First-principles data

According to PET-OMAD-S (machine-learned potential), cubic CaZnAgGa (F-43m) has an atomic volume of 18.7 Å3/atom.